compound & case & functional & remark & negative-ion vertical detachment energy [eV] \\
\hline
gaseous PdCpF & name: (cyclopentadienyl)fluoropalladium & ωB97M-V//ωB97X-D3(BJ) & not checked against measurements & 2.66 \\
gaseous CoI(CO)3 & name: tricarbonyliodocobalt & r2SCAN-D4//ωB97X-D3(BJ) & not checked against measurements; probably a little low, as the bonds to iodine come out too short & 2.78 \\
gaseous Mo(CNMe) & name: (methyl isocyanide)molybdenum & CCSD(T)//ωB97X-D3(BJ) & not checked against measurements & 0.97 \\
gaseous TaH & name: tantalum monohydride & PBE0-D3(BJ)//ωB97X-D3(BJ) & not checked against measurements & 0.96 \\